amorphous SiO2 with 4.1 OH per nm², reaction O-H* + AlH3(NMe3) → O-AlH2(NMe3)* + H2 (AlH3(NMe3) = trihydrido(trimethylamine)aluminium), 1.45 nm² cell by r2SCAN+rVV10 (remark: one patch of a glass that a learned potential made; the slab has a lower form) => length of the new Al-O bond in the product 1.73 Å